{"formula": "HfAg7Au", "sg": "Imm2, no. 44", "xc": "r2SCAN", "mean bond length at the Ag site for 12-fold coordination [angstrom]": 2.930}
{"formula": "Ir2Ni12CuAg", "sg": "Cmmm, no. 65", "xc": "r2SCAN", "mean bond length at the Ag site for 12-fold coordination [angstrom]": 2.600}